At the Stillinger-Weber (force field) level, Cd$_8$SeS$_3$Te$_4$ [P3m1, no. 156] shows an elastic constant C44 of 24.79 GPa, a highest zone-centre vibration of the computed cell of 341.9 cm⁻¹, an energy of mixing from Cd2STe and Cd2SeTe in the P3m1 structure of 0.192 meV/atom, a Poisson's ratio (Hill average) of 0.275, a longitudinal speed of sound in a polycrystal of 3.854 km/s and a transverse speed of sound in a polycrystal of 2.148 km/s.
At the PET-OMAD-S (machine-learned potential) level, VMoC [I-4m2, no. 119] shows an elastic constant C44 of 74.74 GPa.
According to PBE+D3(BJ), AsP$_3$ [R-3m, no. 166] (remark: doubtful: differences from other cells or methods may come from unequal k-meshes, smearings or other settings) has an elastic constant C44 of 74.74 GPa.
According to PET-OMat-S (machine-learned potential), Sr$_3$GaN$_3$ [P6$_3$/m, no. 176] has an elastic constant C44 of 38.34 GPa, a Poisson's ratio (Hill average) of 0.242, a longitudinal speed of sound in a polycrystal of 4.937 km/s, a transverse speed of sound in a polycrystal of 2.881 km/s and an elastic Debye temperature of 352.8 K.
According to DFT-PBEsol, InGaS$_3$ [R3c, no. 161] has an elastic constant C44 of 19.57 GPa, a Poisson's ratio (Hill average) of 0.358, a longitudinal speed of sound in a polycrystal of 5.125 km/s, a transverse speed of sound in a polycrystal of 2.408 km/s and an elastic Debye temperature of 297.8 K.
At the EAM (force field) level, MgAg [R-3m, no. 166] (remark: doubtful: it relaxed to a cell whose proportions differ from the given one's by over 8%) shows an elastic constant C44 of 15.32 GPa, a Poisson's ratio (Hill average) of 0.363, a longitudinal speed of sound in a polycrystal of 4.002 km/s, a transverse speed of sound in a polycrystal of 1.858 km/s and an elastic Debye temperature of 231.6 K.
According to PET-OMat-S (machine-learned potential), NiIn$_2$ [I4/mcm, no. 140] has an elastic constant C44 of 21.40 GPa, a Poisson's ratio (Hill average) of 0.335, a longitudinal speed of sound in a polycrystal of 3.191 km/s, a transverse speed of sound in a polycrystal of 1.588 km/s and an elastic Debye temperature of 198.7 K.
At the PET-OMAD-S (machine-learned potential) level, Hg$_2$Zn$_3$S$_4$Se [R3m, no. 160] shows an elastic constant C44 of 20.89 GPa.
At the PET-OMat-S (machine-learned potential) level, W$_3$Mo$_2$Ge$_4$Si$_6$ [I4mm, no. 107] shows an elastic constant C44 of 145.2 GPa and a Poisson's ratio (Hill average) of 0.199.
According to PET-OMAD-S (machine-learned potential), HgZnSe2 [P63mc] has an elastic constant C44 of 18.37 GPa, a Poisson's ratio (Hill average) of 0.340, a longitudinal speed of sound in a polycrystal of 3.432 km/s, a transverse speed of sound in a polycrystal of 1.690 km/s and an elastic Debye temperature of 192.1 K.
At the DFT-PBEsol level, wurtzite AlAs shows an elastic constant C44 of 30.80 GPa.
At the PET-OMat-S+D3(BJ) (machine-learned potential) level, MnBiSbTe$_4$ [R3m, no. 160] shows an elastic constant C44 of 22.51 GPa and a Poisson's ratio (Hill average) of 0.286.
At the MACE-MPA-0 (machine-learned potential) level, InGaScAlO$_6$ [R3, no. 146] shows an elastic constant C44 of 79.36 GPa, a highest zone-centre vibration of the computed cell of 646.0 cm⁻¹, an energy of mixing from InGaAl2O6 and InGaSc2O6 in the R3 structure of 25.81 meV/atom, a Poisson's ratio (Hill average) of 0.303, a longitudinal speed of sound in a polycrystal of 7.442 km/s and a transverse speed of sound in a polycrystal of 3.959 km/s.
According to MACE-MPA-0 (machine-learned potential), Sn$_3$STe$_2$ [P-3m1, no. 164] has an elastic constant C44 of 31.96 GPa, a Poisson's ratio (Hill average) of 0.294, a longitudinal speed of sound in a polycrystal of 3.419 km/s, a transverse speed of sound in a polycrystal of 1.845 km/s and an elastic Debye temperature of 197.3 K.
At the PET-OMat-S (machine-learned potential) level, Ru$_2$NiCu [R-3m, no. 166] shows an elastic constant C44 of 91.06 GPa, a Poisson's ratio (Hill average) of 0.295, a longitudinal speed of sound in a polycrystal of 5.813 km/s, a transverse speed of sound in a polycrystal of 3.133 km/s and an elastic Debye temperature of 445.6 K.
At the MACE-MPA-0 (machine-learned potential) level, CdZnO2 [P3m1] shows an elastic constant C44 of 20.04 GPa, a Poisson's ratio (Hill average) of 0.385, a longitudinal speed of sound in a polycrystal of 4.861 km/s, a transverse speed of sound in a polycrystal of 2.105 km/s and an elastic Debye temperature of 289.7 K.
According to MACE-MPA-0+D3(BJ) (machine-learned potential), ordered InTe$_{0.5}$Se$_{0.5}$ [R3m, no. 160] has an elastic constant C44 of 7.25 GPa.
According to MACE-MPA-0 (machine-learned potential), TiNbO$_4$ [P-42$_1$m, no. 113] has an elastic constant C44 of 71.96 GPa.
At the PET-OMAD-S (machine-learned potential) level, Pt$_6$TaGeSi [P-6, no. 174] shows an elastic constant C44 of 74.02 GPa and a highest zone-centre vibration of the computed cell of 330.4 cm⁻¹.
At the Stillinger-Weber (force field) level, Zn$_6$Te$_5$Se [P-4m2, no. 115] shows an elastic constant C44 of 26.71 GPa and a highest zone-centre vibration of the computed cell of 303.8 cm⁻¹.
According to MACE-MPA-0+D3(BJ) (machine-learned potential), ScBi$_2$AlO$_6$ [R3, no. 146] has an elastic constant C44 of 52.89 GPa, a Poisson's ratio (Hill average) of 0.277, a longitudinal speed of sound in a polycrystal of 4.953 km/s, a transverse speed of sound in a polycrystal of 2.752 km/s and an elastic Debye temperature of 393.1 K.
At the SevenNet-l3i5+D3(BJ) (machine-learned potential) level, GaAl$_4$AsP$_4$ [I-4, no. 82] shows an elastic constant C44 of 54.62 GPa, a highest zone-centre vibration of the computed cell of 422.0 cm⁻¹, an energy of mixing from GaAl4As5 and GaAl4P5 in the I-4 structure of 0.194 meV/atom, a Poisson's ratio (Hill average) of 0.310, a Vickers hardness (empirical estimate) of 5.948 GPa and a longitudinal speed of sound in a polycrystal of 6.872 km/s.
At the DFT-PBE level, ilmenite-type MgSnO$_3$ shows an elastic constant C44 of 65.83 GPa.
At the PET-OMat-S (machine-learned potential) level, In$_2$Al$_3$As$_4$Sb [R3m, no. 160] shows an elastic constant C44 of 26.55 GPa.
According to PET-MAD-S 1.6 (machine-learned potential), Si$_3$As$_3$N [P6$_3$/m, no. 176] has an elastic constant C44 of 41.06 GPa, a Poisson's ratio (Hill average) of 0.289, a longitudinal speed of sound in a polycrystal of 5.870 km/s, a transverse speed of sound in a polycrystal of 3.199 km/s and an elastic Debye temperature of 388.1 K.
According to PET-OMAD-S (machine-learned potential), WGeSi [I4mm, no. 107] has an elastic constant C44 of 151.7 GPa.
According to PET-OMAD-S (machine-learned potential), Hf$_2$TiC$_3$ [P-3m1, no. 164] has an elastic constant C44 of 184.7 GPa, a Poisson's ratio (Hill average) of 0.206, a longitudinal speed of sound in a polycrystal of 6.532 km/s, a transverse speed of sound in a polycrystal of 3.973 km/s and an elastic Debye temperature of 579.3 K.
According to DFT-PBE, CsRbO$_6$Cl$_2$ [R3m, no. 160] has an elastic constant C44 of 6.22 GPa, a highest zone-centre vibration of the computed cell of 898.6 cm⁻¹, an energy of mixing from RbO3Cl and CsO3Cl in the R3m structure of 2.811 meV/atom, a Poisson's ratio (Hill average) of 0.280, a longitudinal speed of sound in a polycrystal of 2.218 km/s and a transverse speed of sound in a polycrystal of 1.227 km/s.
According to PET-OMAD-S (machine-learned potential), Cd$_2$HgSeTe$_2$ [P3m1, no. 156] has an elastic constant C44 of 11.75 GPa, a Poisson's ratio (Hill average) of 0.355, a longitudinal speed of sound in a polycrystal of 3.082 km/s, a transverse speed of sound in a polycrystal of 1.462 km/s and an elastic Debye temperature of 153.8 K.
At the DFT (LDA) level, YSc$_2$AlO$_6$ [R3, no. 146] shows an elastic constant C44 of 87.23 GPa, a highest zone-centre vibration of the computed cell of 669.7 cm⁻¹, an energy of mixing from YAl3O6 and YSc3O6 in the R3 structure of 50.32 meV/atom, a Poisson's ratio (Hill average) of 0.314, a longitudinal speed of sound in a polycrystal of 8.230 km/s and a transverse speed of sound in a polycrystal of 4.290 km/s.
According to PET-OMat-S+D3(BJ) (machine-learned potential), InSbSeTe$_2$ [R3m, no. 160] has an elastic constant C44 of 6.26 GPa.
According to PET-OMat-S (machine-learned potential), InAl$_4$P$_3$As$_2$ [R3m, no. 160] has an elastic constant C44 of 35.07 GPa, a Poisson's ratio (Hill average) of 0.263, a Vickers hardness (empirical estimate) of 5.999 GPa, a longitudinal speed of sound in a polycrystal of 6.056 km/s, a transverse speed of sound in a polycrystal of 3.435 km/s and an elastic Debye temperature of 400.1 K.